{"formula": "the reaction BH3* + Cl* → BH2* + HCl* on Mo(110) precovered with 5.3 Cl per nm²", "case": "1.12 nm² cell", "xc": "harmonic transition-state theory on RPBE//rev-vdW-DF2", "remark": "the layer rearranges into a higher form than its reference, and a lower one may exist; an adsorbed state may be short-lived", "lg(k_rev/s⁻¹) at 300 °C, site-normalised, unit coverages": 9.5}
{"formula": "reaction Ru(C2H5)Cl(CO)3* + H* → RuCl(CO)3* + C2H6* on the Ru(0001) surface", "xc": "harmonic transition-state theory on RPBE//rev-vdW-DF2", "lg(k_rev/s⁻¹) at 300 °C, site-normalised, unit coverages": -2.1}
{"formula": "the reaction COOH* → CO* + OH* on Si-terminated hexagonal MoSi2(10-11)", "xc": "harmonic transition-state theory on RPBE//rev-vdW-DF2", "lg(k_rev/s⁻¹) at 300 °C, site-normalised, unit coverages": -5.6}